DFT results

At the DD-r²SCAN level, a vacancy on the O sublattice (V(O)) in zirconium(IV) silicate (I41/amd, tetragonal) (in its lowest form at each charge) (remark: not checked against measurements) shows a P_min (q = +2, EF at VBM), lowest principal value of the elastic dipole tensor Pij (P > 0 for expansion) of -4.8 eV, an intermediate principal value of the force dipole tensor (elastic dipole, positive for dilation of the crystal) in the +2 charge state, EF at the valence band top of 1.8 eV and a highest principal component of the elastic dipole tensor, P_max (charge state +2, Fermi level at the valence band maximum, positive for expansion of the host) of 12.8 eV.